Q: What does MACE-MPA-0 (machine-learned potential) give for the (110) surface of C in Fd-3m (7.5 Å film, hydrogen-capped)?
A: The surface formation energy with respect to the bulk and H₂ molecules is -1.629 J/m^2.

Q: What does GGA-PBE give for the neutral Laᵢ defect in LaYNb₂O₈ in C2, monoclinic (24-atom host supercell)?
A: The largest single-site spin moment (m_max) is 0.302 Bohr magnetons.

Q: What does GGA-PBE give for the (100) surface of RuSeTe in Pmn21 (9.9 Å film)?
A: The nearest-neighbor distance averaged over all atoms is 2.478 Å, the distance between the top and bottom atomic planes of the slab is 8.107 Å and the separation of the closest pair of atoms is 2.351 Å.

Task: estimate the GGA-PBEsol result for the Bi_{Se} defect (next to 2 Be and 2 Cd) in BeCd₂HgSe₄ in Pmm2, orthorhombic (1 out of 16).
Answer: total magnetic moment per cell 0.990 Bohr magnetons and largest single-site spin moment (m_max) 0.263 Bohr magnetons

Task: estimate the HSE06@PBE result for the neutral V_{Ga} defect in cubic GaN (32-atom host supercell).
Answer: calculated widest band gap in the vicinity of the Fermi level 1.336 eV, calculated gap between the highest occupied and lowest unoccupied levels 1.003 eV, total magnetic moment per cell 3 Bohr magnetons and largest single-site spin moment (m_max) 0.228 Bohr magnetons
Measurements on undoped GaN (zincblende, F-43m) find a band gap of 3.28 eV (0 K).

Q: What does LAK give for the N_{C} defect (next to 1 V) in InVC₂ in P3m1, trigonal (25% N doping)?
A: The average DOS within approximately ±0.4 eV of the Fermi level is 0.333 states/eV per atom, the spin polarisation of the electronic states near the Fermi level is 59.68 %, the total magnetic moment per cell is 1.193 Bohr magnetons and the largest single-site spin moment (m_max) is 0.861 Bohr magnetons.

Q: What does GGA-PBE give for the neutral Mg_{Ag} defect in Mg₂AgZn in Fm-3m, cubic (32-atom host supercell)?
A: The average outward relaxation of the first-neighbor shell around the defect is 0.091 Å and the largest host-atom relaxation distance is 0.091 Å.

Q: What does GGA-PBE give for a HfO₂(100) slab in P4₂/nmc, tetragonal (9.0 Å thick layer)?
A: The nearest-neighbor distance averaged over all atoms is 2.071 Å, the distance between the top and bottom atomic planes of the slab is 7.367 Å and the separation of the closest pair of atoms is 2.019 Å.